Calculated properties

LiGdPtGe2 (I-4m2) by DFT-PBEsol => theoretical bandgap energy 0.0 eV
Sc2AgGa3 (Pmm2), at 12 GPa by DFT-HSE06 => theoretical bandgap energy 0.0 eV
YIrPO (P4/nmm) by DFT-PBEsol => theoretical bandgap energy 0.0 eV
In2GaAlP4 (Cm), (100)-plane biaxial strain: -3.6%, cell clamped out of plane by evGW0@PBEsol => theoretical bandgap energy 1.5 eV; vs lab value: unstrained Al0.25Ga0.25In0.5P (alloy, F-43m): band gap = 2.25 eV (disordered alloy, at direct-indirect crossover composition)